DFT results

At the rev-vdW-DF2 level, the surface step Ta(CH3O)5* + H* ⟶ Ta(CH3O)4* + CH3OH* on Al3Ta(110) terminated by Al shows a Ta-O bond length in the transition state (breaking bond) of 3.76 Å, a d(O–H) at the transition state for the incipient bond of 1.35 Å, a ν_imag of the transition state (magnitude, slab frozen) of 1224 1/cm, a net Bader charge on the adsorbate in the activated complex of -1.96 e and a ΔZPE‡ (forward) of -0.09 eV.
At the rev-vdW-DF2 level, Ta(CH3OH)(CH3O)2(NH)* dissociation into Ta(CH3O)2(NH)* + CH3OH* on the nitrogen-terminated (10-11) surface of ε-TaN shows a Ta-O bond length in the transition state (breaking bond) of 3.38 Å, a ν_imag of the transition state (magnitude, slab frozen) of 42 1/cm, a net Bader charge on the adsorbate in the activated complex of -0.12 e and a ΔZPE‡ (forward) of -0.06 eV.
According to rev-vdW-DF2, decomposition of surface-bound Ta(CH3O) to Ta* and CH3O* on Si-terminated TaSi2 (10-12) (remark: the saddle has no imaginary mode on a rigid slab; the barrier may be too low, as DFT didn't follow the whole path) has a Ta-O bond length in the transition state (breaking bond) of 3.11 Å, a net Bader charge on the adsorbate in the activated complex of -0.35 e and a ΔZPE‡ (forward) of -0.01 eV.